With LAK on r²SCAN geometries, we obtain for α-Ga2O3 (R-3c) with a 6.25% Hf fraction on the Ga sublattice (2.6×10²¹ cm⁻³) (neutral dopants arranged periodically, fixed undoped r2SCAN cell, without spin-orbit interaction) (remark: not checked against measurements) a free electrons per dopant of 1.